Simulation summary

Q: What does r²SCAN with semicore states give for an O atom (bonded to 2 In and 1 Zn at 1.91 to 2.07 Å) in a-InGaZnO (In:Ga:Zn = 1:2:1) (defect-free, quenched sample 6) (remark: such values missed their lab check; a learned potential made the glass)?
A: The quadrupole coupling C_Q of ¹⁷O is 4.13 MHz.

Task: estimate the r²SCAN on HSE06 geometries result for the (Be_Al–Va_Al) defect complex in AlN (charge -1, spin 3/2, about Cs symmetry, nucleus: Al with 4 N at 1.85 to 1.90 Å, 3.79 Å from the atom with the most spin, mean of 2 alike) (remark: a state with opposed spins is lower; the ground state is unsure).
Answer: quadrupole coupling eQVzz/h of ²⁷Al -3.48 MHz and net spin on the atom (in its Voronoi cell) -0.001 electrons